[PBEsol] cubic potassium metal(001) (space group Im-3m), 5.2 Å film: surface energy per unit area = 0.13 J/m² [experiment: K (Im-3m): mean surface energy = 0.12 J/m²]
[PBEsol] monoclinic Sn2Ge3SeTe4(010) (space group Cm), 8.5 Å film (remark: doubtful: the k-mesh, or the interpolation on it, may be too coarse): conduction band minimum below the vacuum level = 4.07 eV
[PBE+D2] 4H-SnS2 (space group P63mc), sheet, 1 layer: conduction band minimum below the vacuum level = 5.19 eV [experiment: SnS2 (P-3m1): electron affinity = 4.16 eV (single crystal, 300 K, slight surface contamination, possible band bending, XPS and IPES)]
[PBE] LaAlO3 (space group I4/mcm), (100) surface, 10.8 Å film: conduction band minimum below the vacuum level = 2.36 eV
[PBEsol] rhombohedral Na3AuS2 (space group R-3c), point defect As_{S}, 25% As: net μ_spin per cell = 1 μB, largest atomic spin magnetic moment = 0.279 μB
[PBE] MgCu2O3 (space group Pmmn), (100) surface, 6.1 Å film: ⟨dNN⟩ = 1.902 Å, film thickness (nucleus to nucleus) = 4.151 Å, minimum nearest-neighbour distance = 1.836 Å
[r²SCAN] hexagonal CaFCl(11-20) (space group P63/mmc), 5.9 Å film: calculated Eg (direct) = 5.703 eV
[PBE] tetragonal ordered ZnSe0.2Te0.8(100) (space group I-4), 4.7 Å film: calculated Eg (direct) = 2.048 eV
[r²SCAN] cubic lithium iodide(110), 10.6 Å film: surface energy per unit area = 0.23 J/m²
[PBEsol] In2SeS (space group Pmn21), (100) surface, 8.1 Å film: ⟨dNN⟩ = 2.596 Å, film thickness (nucleus to nucleus) = 8.510 Å, minimum nearest-neighbour distance = 2.518 Å
[PBE] monoclinic PtMo3Te2Se6 (space group Pm) (remark: doubtful: it includes the strain energy of another functional's geometry): formation energy referenced to the Pmm2 phases of PtMo3Te8 and PtMo3Se8 = -17.12 meV per atom
[PBE+D3(BJ)] Cs3BrI2 (space group Cmmm), neutral Br vacancy, 24-atom cell (remark: doubtful): net μ_spin per cell = 0.111 μB, largest atomic spin magnetic moment = 0.034 μB
[PBE] In2AlSb2As (space group Imm2), (010) surface, 13.3 Å film: conduction band minimum below the vacuum level = 3.86 eV
[PET-OMAD-S (machine-learned potential)] PbSiGe2 (space group Pmn21) (remark: without LO-TO splitting): maximum zone-center phonon frequency (no LO-TO splitting) = 365 cm-1
[PBEsol+D3(BJ)] rock-salt NaCl: aggregate compressional wave velocity VP = 4.837 km/s, polycrystalline transverse sound velocity = 2.779 km/s, Debye temperature (elastic) = 333.4 K [experiment: longitudinal speed of sound = 4.5 km/s (halite, isotropic polycrystalline average), transverse speed of sound = 2.61 km/s (300 K, isotropic average from single-crystal constants), Debye temperature = 281 K (representative value)]
[LDA] orthorhombic zirconium germanate (space group F222), point defect As_{O} (3-fold site), under +1.5% of biaxial strain in the (110) plane (on the ordered crystal's own axes), 1 in 20: substitution energy = 7.37 eV